First-principles data

With r2SCAN+rVV10, we obtain for CsKHg₂Sb₂ (P3̄m1) a formation energy of -0.47 eV per atom. With r²SCAN, we obtain for Ca₂PdPt (P4/mmm) a formation energy of -0.81 eV per atom. With r²SCAN, we obtain for Nb₂Co₂Pd (P4/mbm) a formation energy of -0.16 eV per atom. Calculations on K₃LaU₂Se₆ (C2/m) with r2SCAN+rVV10 yield a formation energy of -1.78 eV per atom. With r²SCAN, we obtain for KGdTa2O7 (P4/mmm) a formation energy of -3.12 eV per atom. With r²SCAN, we obtain for NbAu₃Zn₂ (P4/mmm) a formation energy of -0.21 eV per atom. With r²SCAN, we obtain for potassium dihydrogen phosphate (KH₂PO₄) (Cc) a formation energy of -1.96 eV per atom. Experimentally, KH2PO4 (I-42d) has a formation enthalpy of -1568.3 kJ/mol (298 K). Calculations on Pb₂YUS₆ (R3) with r2SCAN+rVV10 yield a formation energy of -1.38 eV per atom.